Computed values

rhombohedral MgMn5O7F (R3m, rhombohedral) was studied in r2SCAN+U, where its ΔE_f equals -2.26 eV per atom.
Within r²SCAN, Ti2RhIr (Cmcm) is found to have a wavelength of the dip in reflectivity of 520 nm and a dip reflectance of 50 %.